Calculations on SrCe2O4 [Cmcm, orthorhombic] with HSE06 yield a computed min. direct gap of 1.78 eV.